Computed values

Formula; Functional; Ta-H distance (reacting bond in the first reactant) [Å]; Ta-H Mayer bond order (reacting bond in the first reactant); Hirshfeld charge on the Ta in the first reactant [e]
gas-phase insertion TaH3Cp2 + SiH2 → TaH2(SiH3)Cp2; ωB97X-D3(BJ); 1.77; 0.92; 0.25